Formula	Theory	Reaction entropy ΔSr (298 K, 1 bar) [J/(mol K)]	ZPE correction to ΔH_rxn [kJ mol⁻¹]
the gas-phase protolysis Pt(MeCp)(CH3)2I + HI → Pt(MeCp)(CH3)I2 + CH4	ωB97X-D3(BJ)	-10.4	7.7
gas-phase formation of AlBrF2 and HF from AlF3 and HBr by protonolysis	ωB97X-D3(BJ)	7.9	4.8